{"formula": "HfO2", "sg": "Pca21", "case": "N on O's site next to Sc on Hf's site, charge +1, spin 1/2, on the O site with 3 Hf at a mean 2.10 Å, about C1 symmetry, nucleus: Hf with 7 O at 2.05 to 2.41 Å, 3.22 Å from the atom with the most spin", "xc": "HSE06", "remark": "the electron may be partly the host's own; the isotropic part lacks core polarization", "smallest-magnitude principal value of the ¹⁷⁷Hf hyperfine tensor [MHz]": 16.8, "¹⁷⁷Hf principal hyperfine coupling constant (middle by magnitude) [MHz]": 17.0, "¹⁷⁷Hf principal hyperfine coupling constant (largest in magnitude) [MHz]": 22.7}
{"formula": "zircon-type HfSiO4", "case": "(P_Si + N_O) complex, charge +1, spin 1/2, about Cs symmetry, nucleus: Hf with 7 O at 2.11 to 2.42 Å and 1 N at 2.32 Å, 2.32 Å from the atom with the most spin", "xc": "HSE06", "remark": "the isotropic part lacks core polarization", "smallest-magnitude principal value of the ¹⁷⁷Hf hyperfine tensor [MHz]": -13.9, "¹⁷⁷Hf principal hyperfine coupling constant (middle by magnitude) [MHz]": -14.4, "¹⁷⁷Hf principal hyperfine coupling constant (largest in magnitude) [MHz]": -15.9}
{"formula": "ordered Hf0.5Zr0.5O2", "sg": "No. 7", "case": "(Si_Hf + Mg_Hf) complex, polar orthorhombic phase, Hf and Zr in alternate (001) planes, charge -1, spin 1/2, about C1 symmetry, nucleus: Hf with 7 O at 2.04 to 2.20 Å, 2.04 Å from the atom with the most spin", "xc": "HSE06", "remark": "this charge is never the stable one; the isotropic part lacks core polarization", "smallest-magnitude principal value of the ¹⁷⁷Hf hyperfine tensor [MHz]": -25.2, "¹⁷⁷Hf principal hyperfine coupling constant (middle by magnitude) [MHz]": -26.4, "¹⁷⁷Hf principal hyperfine coupling constant (largest in magnitude) [MHz]": -27.2}
{"formula": "theta-Al2O3", "case": "(N_O + Hf_Al) complex, charge -1, spin 1/2, on the Al site with 6 O at a mean 1.93 Å and the O site with 4 Al at a mean 1.93 Å, about Cs symmetry, nucleus: Hf with 1 N at 2.02 Å and 5 O at 2.04 to 2.29 Å, part of the defect and with the most spin", "xc": "HSE06", "remark": "hardly checked against measurements for such a metal; the orbital term is left out, and may be large; the isotropic part lacks core polarization", "smallest-magnitude principal value of the ¹⁷⁷Hf hyperfine tensor [MHz]": 185, "¹⁷⁷Hf principal hyperfine coupling constant (middle by magnitude) [MHz]": 204, "¹⁷⁷Hf principal hyperfine coupling constant (largest in magnitude) [MHz]": 223}